## LaC$_{6}$N$_{9}$ [Cmcm]
r²SCAN results
E_above_hull: 279 meV per atom
E$_{coh}$: 5.84 eV per atom
volumetric mass density: 2.31 g cm⁻³